Computed values

MgTaCo4Ga2 (P4/mmm) (+0.75% uniaxial strain along [110]) was studied in SevenNet-0 (machine-learned potential), where its E_strained − E_unstrained equals 0.138 meV atom⁻¹ and its uniaxial stress σ (positive in tension) equals 0.443 GPa.